- Cs2CaSnBr6 (space group Fm-3m): G0W0 with spin-orbit coupling calculated band gap 5.05 eV
- Nb₃S₅ (space group Cm): PBE calculated band gap 0.00 eV